hexagonal Na3Bi (P63/mmc) by PW91 → lowest optical phonon at the zone centre (negative if imaginary) -51.59 cm⁻¹